Within r2SCAN, the antipolar Pbca phase of ZrO2 with Si and Ti substituted on 6.25% and 6.25% of the cation sites, respectively (zero stress, one Zr28Si2Ti2O64 special quasirandom structure (SQS)) (remark: not checked against measurements) is found to have a shortest pseudocubic lattice parameter of 4.995 Å, an intermediate edge length of the pseudocubic cell of 5.089 Å and a long-axis lattice parameter of the pseudocubic cell of 5.215 Å.